Computed values

Q: What does transition-state theory on ωB97M-V//r2SCAN+rVV10 give for the reaction GaH(g) + NH2* → NH(GaH2)* (insertion in a surface bond) at a surface Ga atom on otherwise H-covered GaN(0001) (H on three top atoms in four, a neighbouring Ga bears H, 1.05 nm² cell) (remark: not checked against measurements; the surface rearranged as it relaxed)?
A: The log10 of the rate of crossing the barrier in s⁻¹ (from the gas at 1 Torr, per free site, 1100 °C) is 2.2, the log10 of the rate constant of crossing the barrier in s⁻¹ (from the adsorbed state, 700 °C) is -1.3, the log10 of the rate constant of crossing the barrier in s⁻¹ (from the adsorbed state, 900 °C) is 1.2 and the log10 of the rate constant of crossing the barrier in s⁻¹ (from the adsorbed state, 1100 °C) is 3.0.

Q: What does transition-state theory on HSE06-D3(BJ)//r2SCAN+rVV10 give for the reaction SiH3(g) + Cl* → SiH3Cl(g) (abstraction by a radical) at a surface Ge atom next to Ge on chlorine-covered silicon (001) 2×1 surface (2.36 nm² cell) (remark: r2SCAN+rVV10 missed its lab check on barriers; a barrierless path may exist)?
A: The log10 of the rate of crossing the barrier in s⁻¹ (from the gas at 1 Torr, per free site, 400 °C) is 4.6, the log10 of the rate of crossing the barrier in s⁻¹ (from the gas at 1 Torr, per free site, 600 °C) is 4.6, the log10 of the rate of crossing the barrier in s⁻¹ (from the gas at 1 Torr, per free site, 800 °C) is 4.5 and the log10 of the rate of crossing the barrier in s⁻¹ (from the gas at 1 Torr, per free site, 1000 °C) is 4.5.

Task: estimate the transition-state theory on r2SCAN+rVV10 result for the reaction Ga(CH3)3(g) + NH2* → NH(Ga(CH3)2)* + CH4(g) (exchange with a surface group; the two bonds swap partners) at a surface Al atom on otherwise hydrogen-covered AlN(0001) surface (H on three top atoms in four, a neighbouring Al bears H, 1.00 nm² cell) (remark: not checked against measurements; a lower path may exist; the surface rearranged as it relaxed).
Answer: log10 of the rate of crossing the barrier in s⁻¹ (from the gas at 1 Torr, per free site, 1100 °C) -2.8, log10 of the rate of crossing the barrier in s⁻¹ (from the gas at 1 Torr, per free site, 1350 °C) -2.2, log10 of the rate of crossing the barrier in s⁻¹ (from the gas at 1 Torr, per free site, 1600 °C) -1.8, log10 of the rate constant of crossing the barrier in s⁻¹ (from the adsorbed state, 1100 °C) 7.3, log10 of the rate constant of crossing the barrier in s⁻¹ (from the adsorbed state, 1350 °C) 8.1 and log10 of the rate constant of crossing the barrier in s⁻¹ (from the adsorbed state, 1600 °C) 8.7

Q: What does transition-state theory on HSE06-D3(BJ)//r2SCAN+rVV10 give for the etch step (*O)2SiF(OH) + HCl(g) → (*O)2SiClF + H2O(g) (HCl replacing OH) on α-quartz SiO2(0001) slab at a geminal hydroxyl coverage of 9.7 OH/nm² (1.44 nm² cell) (remark: r2SCAN+rVV10 missed its lab check on barriers)?
A: The log10 of the rate of crossing the barrier in s⁻¹ (from the gas at 1 Torr, per free site, 25 °C) is -14.4, the log10 of the rate of crossing the barrier in s⁻¹ (from the gas at 1 Torr, per free site, 250 °C) is -7.5, the log10 of the rate of crossing the barrier in s⁻¹ (from the gas at 1 Torr, per free site, 600 °C) is -3.7, the log10 of the rate constant of crossing the barrier in s⁻¹ (from the adsorbed state, 25 °C) is -9.2, the log10 of the rate constant of crossing the barrier in s⁻¹ (from the adsorbed state, 250 °C) is -0.3 and the log10 of the rate constant of crossing the barrier in s⁻¹ (from the adsorbed state, 600 °C) is 4.4.

Q: What does transition-state theory on ωB97M-V//r2SCAN+rVV10 with a CCSD(T) cluster correction give for the reaction Si2H6(g) + H* → SiH3* + SiH4(g) (exchange with a surface group; the molecule's Si atom gives one of its own H atoms to the leaving group, and takes the surface's) at a surface Si atom that is rebonded to a step on H-covered Si(001)-2×1 with rebonded SB steps (4.73 nm² cell) (remark: not checked against measurements)?
A: The log10 of the rate of crossing the barrier in s⁻¹ (from the gas at 1 Torr, per free site, 400 °C) is -8.9, the log10 of the rate of crossing the barrier in s⁻¹ (from the gas at 1 Torr, per free site, 600 °C) is -6.2, the log10 of the rate of crossing the barrier in s⁻¹ (from the gas at 1 Torr, per free site, 800 °C) is -4.5, the log10 of the rate of crossing the barrier in s⁻¹ (from the gas at 1 Torr, per free site, 1000 °C) is -3.2, the log10 of the rate constant of crossing the barrier in s⁻¹ (from the adsorbed state, 400 °C) is -2.1 and the log10 of the rate constant of crossing the barrier in s⁻¹ (from the adsorbed state, 600 °C) is 1.3.

Q: What does transition-state theory on ωB97M-V//r2SCAN+rVV10 give for the reaction CH3(g) + H* → CH4(g) (abstraction by a radical) at a surface Si atom on H-covered 3C-SiC(001)-2×1 (1.52 nm² cell) (remark: r2SCAN+rVV10 missed its lab check on barriers)?
A: The log10 of the rate of crossing the barrier in s⁻¹ (from the gas at 1 Torr, per free site, 1100 °C) is 3.4, the log10 of the rate of crossing the barrier in s⁻¹ (from the gas at 1 Torr, per free site, 1350 °C) is 3.6 and the log10 of the rate of crossing the barrier in s⁻¹ (from the gas at 1 Torr, per free site, 1600 °C) is 3.8.

Task: estimate the transition-state theory on RPBE//r2SCAN+rVV10 result for the etch step CH3Cl(g) → CH3 (on 3 Re) + Cl (on 3 Re) (CH3Cl breaking its C-Cl bond) on bare Re(0001) (1.05 nm² cell) (remark: not checked against measurements; its electronic state is in doubt).
Answer: log10 of the rate of crossing the barrier in s⁻¹ (from the gas at 1 Torr, per free site, 250 °C) -2.2 and log10 of the rate of crossing the barrier in s⁻¹ (from the gas at 1 Torr, per free site, 600 °C) 0.2

Task: estimate the transition-state theory on HSE06-D3(BJ)//r2SCAN+rVV10 result for the etch step (*N)2(*NH)SiF + MeOH(g) → (*N)2SiF(OCH3)···*NH2 (MeOH adding across the Si-N back bond (to *NH)) on β-phase Si3N4(0001) with mixed surface termination, 6.0 NH2 plus 6.0 NH per nm² (1.50 nm² cell) (remark: r2SCAN+rVV10 missed its lab check on barriers).
Answer: log10 of the rate of crossing the barrier in s⁻¹ (from the gas at 1 Torr, per free site, 25 °C) -23.7, log10 of the rate of crossing the barrier in s⁻¹ (from the gas at 1 Torr, per free site, 250 °C) -13.1, log10 of the rate of crossing the barrier in s⁻¹ (from the gas at 1 Torr, per free site, 600 °C) -7.2, log10 of the rate constant of crossing the barrier in s⁻¹ (from the adsorbed state, 25 °C) -19.9, log10 of the rate constant of crossing the barrier in s⁻¹ (from the adsorbed state, 250 °C) -6.4 and log10 of the rate constant of crossing the barrier in s⁻¹ (from the adsorbed state, 600 °C) 0.8

Task: estimate the transition-state theory on RPBE//r2SCAN+rVV10 result for the reaction SiHCl3(g) → SiCl3* + H* (dissociative adsorption) at neighbouring atoms of two dimers in one row (bare Ge and bare Ge) on bare Ge(001)-2×1 surface (2.56 nm² cell) (remark: r2SCAN+rVV10 missed its lab check on barriers).
Answer: log10 of the rate of crossing the barrier in s⁻¹ (from the gas at 1 Torr, per free site, 300 °C) -5.7, log10 of the rate of crossing the barrier in s⁻¹ (from the gas at 1 Torr, per free site, 400 °C) -4.6 and log10 of the rate of crossing the barrier in s⁻¹ (from the gas at 1 Torr, per free site, 500 °C) -3.9

Q: What does transition-state theory on r2SCAN+rVV10 give for the reaction AsH3(g) → AsH2* + H* (dissociative adsorption; AsH2 goes to the Ga atom and H to the P atom) at two bonded surface atoms (bare Ga and bare P) on clean (110)-oriented In0.5Ga0.5P surface (1.36 nm² cell) (remark: this method missed its lab check on barriers; one random arrangement of the alloy)?
A: The log10 of the rate of crossing the barrier in s⁻¹ (from the gas at 1 Torr, per free site, 400 °C) is -0.3, the log10 of the rate of crossing the barrier in s⁻¹ (from the gas at 1 Torr, per free site, 550 °C) is 0.3, the log10 of the rate of crossing the barrier in s⁻¹ (from the gas at 1 Torr, per free site, 700 °C) is 0.7, the log10 of the rate constant of crossing the barrier in s⁻¹ (from the adsorbed state, 400 °C) is 5.4, the log10 of the rate constant of crossing the barrier in s⁻¹ (from the adsorbed state, 550 °C) is 6.7 and the log10 of the rate constant of crossing the barrier in s⁻¹ (from the adsorbed state, 700 °C) is 7.6.

Task: estimate the transition-state theory on RPBE//r2SCAN+rVV10 result for the ligand transfer F* + BCl3 → Cl* + BFCl2, which hands Cl to a top Al atom (originally bonded to 2 O and 2 F) on amorphous Al2O3 with 7.2 F per nm² (1.11 nm² cell) (remark: r2SCAN+rVV10 missed its lab check on barriers; a barrierless path may exist; a lower path may exist; one patch of a glass that a learned potential made; the surface is metastable, as it has a lower form).
Answer: log10 of the rate of crossing the barrier in s⁻¹ (from the gas at 1 Torr, per free site, 150 °C) -5.1, log10 of the rate of crossing the barrier in s⁻¹ (from the gas at 1 Torr, per free site, 250 °C) -3.8 and log10 of the rate of crossing the barrier in s⁻¹ (from the gas at 1 Torr, per free site, 350 °C) -3.0

Q: What does transition-state theory on HSE06-D3(BJ)//r2SCAN+rVV10 give for the ligand transfer F* + SiCl(CH3)3 → Cl* + SiF(CH3)3, which hands Cl to a top La atom (originally bonded to 9 F) on LaF3(0001) surface (1.33 nm² cell) (remark: r2SCAN+rVV10 missed its lab check on barriers)?
A: The log10 of the rate of crossing the barrier in s⁻¹ (from the gas at 1 Torr, per free site, 150 °C) is -2.0, the log10 of the rate of crossing the barrier in s⁻¹ (from the gas at 1 Torr, per free site, 250 °C) is -1.8, the log10 of the rate of crossing the barrier in s⁻¹ (from the gas at 1 Torr, per free site, 350 °C) is -1.5, the log10 of the rate constant of crossing the barrier in s⁻¹ (from the adsorbed state, 150 °C) is 2.2, the log10 of the rate constant of crossing the barrier in s⁻¹ (from the adsorbed state, 250 °C) is 3.9 and the log10 of the rate constant of crossing the barrier in s⁻¹ (from the adsorbed state, 350 °C) is 5.0.

Q: What does transition-state theory on r2SCAN+rVV10 give for the reaction H2 → H* + H* (dissociative adsorption) on Mo(110) with a 0.5 ML p(2×1) O overlayer in threefold hollow sites (1.12 nm² cell) (remark: this method missed its lab check on barriers)?
A: The log10 of the rate of crossing the barrier in s⁻¹ (from the gas at 1 Torr, per free site, 100 °C) is 5.3, the log10 of the rate of crossing the barrier in s⁻¹ (from the gas at 1 Torr, per free site, 200 °C) is 4.9, the log10 of the rate of crossing the barrier in s⁻¹ (from the gas at 1 Torr, per free site, 300 °C) is 4.8 and the log10 of the rate of crossing the barrier in s⁻¹ (from the gas at 1 Torr, per free site, 400 °C) is 4.6.

Task: estimate the transition-state theory on RPBE//r2SCAN+rVV10 result for the etch step *HfCl2 + HCl(g) → *HfCl2-Cl + H (on 1 O) (HCl splitting its H-Cl bond) on chlorinated monoclinic HfO2(-111), with 2.3 terminal Cl and 6.9 bridging Cl per nm² (at a site where one Hf atom starts bonded to O at 1.98, O at 2.03, O at 2.06, O at 2.17, O at 2.31, Cl at 2.42, Cl at 2.73 Å, 1.31 nm² cell) (remark: not checked against measurements; includes the strain of a crowded layer).
Answer: log10 of the rate of crossing the barrier in s⁻¹ (from the gas at 1 Torr, per free site, 25 °C) -48.9, log10 of the rate of crossing the barrier in s⁻¹ (from the gas at 1 Torr, per free site, 250 °C) -27.0 and log10 of the rate of crossing the barrier in s⁻¹ (from the gas at 1 Torr, per free site, 600 °C) -15.3

Task: estimate the transition-state theory on r2SCAN+rVV10 result for the reaction Si2H6(g) → Si2H5* + H* (dissociative adsorption) at the two atoms of one dimer (bare Ge and bare Ge) on clean Ge0.875Sn0.125(001)-2×1, strained to the lattice of Ge (−1.9%) (2.56 nm² cell) (remark: this method missed its lab check on barriers; one random arrangement of the alloy).
Answer: log10 of the rate of crossing the barrier in s⁻¹ (from the gas at 1 Torr, per free site, 300 °C) 1.8, log10 of the rate of crossing the barrier in s⁻¹ (from the gas at 1 Torr, per free site, 400 °C) 1.8, log10 of the rate of crossing the barrier in s⁻¹ (from the gas at 1 Torr, per free site, 500 °C) 1.8, log10 of the rate constant of crossing the barrier in s⁻¹ (from the adsorbed state, 300 °C) 8.1, log10 of the rate constant of crossing the barrier in s⁻¹ (from the adsorbed state, 400 °C) 8.7 and log10 of the rate constant of crossing the barrier in s⁻¹ (from the adsorbed state, 500 °C) 9.1

Q: What does transition-state theory on RPBE//r2SCAN+rVV10 give for the etch step CH3Cl(g) → CH3 (on 1 O) + Cl (on 1 W) (CH3Cl breaking its C-Cl bond) on clean m-WO3(001) (1.08 nm² cell) (remark: not checked against measurements)?
A: The log10 of the rate of crossing the barrier in s⁻¹ (from the gas at 1 Torr, per free site, 25 °C) is -35.9, the log10 of the rate of crossing the barrier in s⁻¹ (from the gas at 1 Torr, per free site, 250 °C) is -20.0 and the log10 of the rate of crossing the barrier in s⁻¹ (from the gas at 1 Torr, per free site, 600 °C) is -11.3.

Q: What does transition-state theory on r2SCAN+rVV10 give for the etch step *NH + HBr(g) → Br (on 1 Ti) + *NH-H (HBr splitting its H-Br bond; once the site has reacted with 1 HBr) on adsorbate-free TiN(100) (1.16 nm² cell) (remark: not checked against measurements)?
A: The log10 of the rate of crossing the barrier in s⁻¹ (from the gas at 1 Torr, per free site, 250 °C) is 4.3, the log10 of the rate of crossing the barrier in s⁻¹ (from the gas at 1 Torr, per free site, 600 °C) is 3.8, the log10 of the rate constant of crossing the barrier in s⁻¹ (from the adsorbed state, 25 °C) is 3.5, the log10 of the rate constant of crossing the barrier in s⁻¹ (from the adsorbed state, 250 °C) is 7.6 and the log10 of the rate constant of crossing the barrier in s⁻¹ (from the adsorbed state, 600 °C) is 9.7.